We ran r2SCAN+rVV10 on C<sub>9</sub>H<sub>27</sub>Ge<sub>4</sub> (space group R-3) and found that its volume is 9.8 Å^3/atom.
We ran r²SCAN on UPdIn (space group P-62m) and found that its n(In 5s) per atom summed over filled states is 1.1, its occupied In 5s band centre relative to E<sub>F</sub> is -5.79 eV, its n(In 5p) per atom summed over filled states is 2.0 and its occupied In 5p band centre relative to E<sub>F</sub> is -2.45 eV.
When Nb<sub>14</sub>WPd (space group Cmmm) is calculated with r²SCAN, the volume is 17.6 Å^3/atom.
We ran r2SCAN+U on CaBiCoO<sub>5</sub> (space group P2<sub>1</sub>/c) and found that its main component V<sub>zz</sub> of the EFG tensor at Ca is 3.91 ×10²¹ V/m², its calcium electric field gradient (EFG) asymmetry parameter is 0.99, its absolute value of the nuclear quadrupole coupling constant of calcium is 3.86 MHz, its maximum calcium nuclear quadrupole resonance (NQR) frequency is 0.740 MHz, its main component V<sub>zz</sub> of the EFG tensor at Bi is 22.9 ×10²¹ V/m² and its bismuth electric field gradient (EFG) asymmetry parameter is 0.87.
When LiWSb<sub>2</sub>O<sub>8</sub> (space group Cmmm) is calculated with r2SCAN+U, the volume is 11.3 Å^3/atom.
We ran r2SCAN+U on UAm<sub>3</sub>O<sub>7</sub> (space group Cmcm) and found that its μ_U is 0.96 μB.
When BaZn2(AsO4)2 (space group R-3) is calculated with r²SCAN, the E<sub>f</sub> is -1.88 eV atom⁻¹.
We ran r²SCAN on Nb<sub>2</sub>CrRh<sub>9</sub> (space group P4/mmm) and found that its main component V<sub>zz</sub> of the EFG tensor at Nb is -0.65 ×10²¹ V/m², its niobium electric field gradient (EFG) asymmetry parameter is 0.00, its absolute value of the nuclear quadrupole coupling constant of niobium is 5.06 MHz, its maximum niobium nuclear quadrupole resonance (NQR) frequency is 0.844 MHz, its main component V<sub>zz</sub> of the EFG tensor at Cr is 0.74 ×10²¹ V/m² and its chromium electric field gradient (EFG) asymmetry parameter is 0.00.